Computed values

| formula | symmetry | case | functional | result |
|---|---|---|---|---|
| ZnBe$_{4}$Te$_{5}$ | C2 | - | r2SCAN+rVV10 | cell volume per atom 23.4 Å3/atom |
| NbOF | R$\bar{3}$m | - | r²SCAN | mass per unit volume 5.49 g cm⁻³; decomposition energy ΔE$_{d}$ (compound minus competing phases) 273 meV per atom; E$_{coh}$ 5.96 eV/atom |
| Ga$_{2}$SiTe$_{5}$ | I$\bar{4}$2d | - | r2SCAN+rVV10 | mass per unit volume 5.33 g cm⁻³; decomposition energy ΔE$_{d}$ (compound minus competing phases) 21 meV per atom; E$_{coh}$ 3.18 eV/atom |
| FeNiAl2 | Fm-3m | double counting: fixed, kelvin: 600 | PBEsol+DMFT at 600 K with a fixed double counting, paramagnetic | energy gap from paramagnetic DMFT 0.0 eV; mass enhancement m*/m from DFT+DMFT 1.80; Sommerfeld coefficient γ per formula unit from DMFT 10.7 mJ/(mol K²); largest PM-state long-lived site magnetic moment along one axis calculated with DMFT 0.50 μB; largest equal-time local moment along one axis in DMFT 1.68 μB |